{"formula": "Ru diffusion along the Σ3 (112)[1-10] symmetric tilt grain boundary in fcc Cu", "xc": "RPBE", "remark": "the same calculation in r2SCAN missed its lab check", "segregation energy from its most stable site in bulk Cu (negative if bound) [eV]": -0.04}
{"formula": "zinc-blende GaAs", "sg": "F-43m", "case": "Pd on Ga's site, charge 0, spin 3/2, about Td symmetry, nucleus: Ga with 4 As at 2.45 to 2.46 Å, 3.99 Å from the atom with the most spin, mean of 12 alike", "xc": "DFT-HSE06", "remark": "the ground state is unsure", "net spin on the atom (in its Voronoi cell) [electrons]": 0.022, "net s spin on the atom (in its PAW sphere) [electrons]": 0.002, "net p spin on the atom (in its PAW sphere) [electrons]": 0.009, "net d spin on the atom (in its PAW sphere) [electrons]": 0.007}